DFT results

With DFT-PBEsol, we obtain for orthorhombic Si₄TaTi₂V (Pmm2, No. 25) (at 4 GPa) a DOS within ~0.2 eV of E_F of 0.571 states/eV per atom.

Calculations on tetragonal O₆RuSr₂Ti (I4/m, No. 87) ((001) in-plane biaxial strain of +2.4%, no out-of-plane cell relaxation) with rev-vdW-DF2 yield a DOS within ~0.2 eV of E_F of 0.280 states/eV per atom, a spin polarisation in the vicinity of the Fermi level of -69.85 % and a highest spin moment of any atom of 1.379 μ_B.

With DFT-r2SCAN, we obtain for In (Fm-3m) a DOS within ~0.2 eV of E_F of 0.434 states/eV per atom and a mean magnitude of the group velocity on the Fermi surface of 15.21 10⁵ m/s.

Calculations on hexagonal ordered CdSe₀.₅Te₀.₅ (P6̄m2, No. 187) with DFT-PBEsol yield a DOS within ~0.2 eV of E_F of 0.161 states/eV per atom and a mean magnitude of the group velocity on the Fermi surface of 3.819 10⁵ m/s.

With DFT-PBEsol, we obtain for orthorhombic NbSi₄TiZr₂ (Pmmm, No. 47) a DOS within ~0.2 eV of E_F of 0.533 states/eV per atom.

Calculations on ZrCd (P4/nmm) (on the lattice of ZrAg) with DFT-PBEsol yield a DOS within ~0.2 eV of E_F of 0.889 states/eV per atom and a mean magnitude of the group velocity on the Fermi surface of 3.277 10⁵ m/s.

With DFT-PBEsol, we obtain for orthorhombic V₂S₅ (vanadium pentasulfide) (Cmmm, No. 65) a DOS within ~0.2 eV of E_F of 0.534 states/eV per atom, a spin polarisation in the vicinity of the Fermi level of 17.74 % and a highest spin moment of any atom of 0.497 μ_B.

Calculations on Fe2BiAsO6 (R3) with DFT-PBEsol yield a DOS within ~0.2 eV of E_F of 0.403 states/eV per atom, a spin polarisation in the vicinity of the Fermi level of -99.90 % and a highest spin moment of any atom of 3.533 μ_B.

Calculations on hexagonal FeSb (iron monoantimonide) (P6₃/mmc, No. 194) with LDA (VWN) yield a DOS within ~0.2 eV of E_F of 1.007 states/eV per atom, a mean magnitude of the group velocity on the Fermi surface of 2.891 10⁵ m/s, a spin polarisation in the vicinity of the Fermi level of -42.60 % and a highest spin moment of any atom of 1.321 μ_B.

With DFT-PBE, we obtain for D03 Fe₃Ga (Fm3̄m, No. 225) (fixed Fe₃Si cell) a DOS within ~0.2 eV of E_F of 0.789 states/eV per atom, a mean magnitude of the group velocity on the Fermi surface of 2.571 10⁵ m/s, a spin polarisation in the vicinity of the Fermi level of -30.79 % and a highest spin moment of any atom of 2.346 μ_B. In experiments on unstrained Fe3Ga (Fm-3m), the ordered moment is 1.5 μB (for Fe, 298 K, site A).

With DFT-PBE, we obtain for trigonal Ge₂Te₅Ti₂ (P3̄m1, No. 164) (uniaxial [112̄0] strain of +3%) a DOS within ~0.2 eV of E_F of 0.796 states/eV per atom.

Calculations on orthorhombic I₂Ni₂OS (Pmm2, No. 25) (fixed Ni₂OSBr₂ cell) with optB88-vdW yield a DOS within ~0.2 eV of E_F of 0.657 states/eV per atom.

Calculations on Ta2N (P-3m1) with DFT-r2SCAN yield a DOS within ~0.2 eV of E_F of 0.387 states/eV per atom and a mean magnitude of the group velocity on the Fermi surface of 6.603 10⁵ m/s.

With revPBE, we obtain for B2 ScAg (Pm-3m) a DOS within ~0.2 eV of E_F of 0.867 states/eV per atom.

With rev-vdW-DF2, we obtain for TaHfWC3 (I4mm) a DOS within ~0.2 eV of E_F of 0.349 states/eV per atom.

With DFT (LDA), we obtain for rhombohedral O₃ScTi (R3̄c, No. 167) a DOS within ~0.2 eV of E_F of 0.599 states/eV per atom, a spin polarisation in the vicinity of the Fermi level of 36.58 % and a highest spin moment of any atom of 0.404 μ_B.

With DFT (LDA), we obtain for AlBP2 (C2/m) a DOS within ~0.2 eV of E_F of 0.072 states/eV per atom.

With revPBE, we obtain for Hf2Si (I4/mcm) a DOS within ~0.2 eV of E_F of 0.390 states/eV per atom.

With PBE+rVV10L, we obtain for orthorhombic AlAsPSb (Pmm2, No. 25) (at 1 GPa) a DOS within ~0.2 eV of E_F of 0.296 states/eV per atom and a mean magnitude of the group velocity on the Fermi surface of 5.609 10⁵ m/s.

Calculations on tetragonal CdH₂Li (P4/mmm, No. 123) (at 5 GPa) with DFT-r2SCAN yield a DOS within ~0.2 eV of E_F of 0.155 states/eV per atom and a mean magnitude of the group velocity on the Fermi surface of 9.542 10⁵ m/s.

With WC, we obtain for LiZn3B (P6/mmm) (at 6 GPa) a DOS within ~0.2 eV of E_F of 0.231 states/eV per atom.

Calculations on tetragonal AlAsIr₂Pt₂ (P4mm, No. 99) with DFT-PBE yield a DOS within ~0.2 eV of E_F of 0.688 states/eV per atom.

With PW91, we obtain for full-Heusler Co₂FeSi ((001) in-plane biaxial strain of +1%, no out-of-plane cell relaxation) (remark: doubtful) a DOS within ~0.2 eV of E_F of 0.954 states/eV per atom and a spin polarisation in the vicinity of the Fermi level of -59.60 %.

With PW91, we obtain for tetragonal CCeMo₂Si₂ (P4/mmm, No. 123) (remark: doubtful) a DOS within ~0.2 eV of E_F of 0.783 states/eV per atom.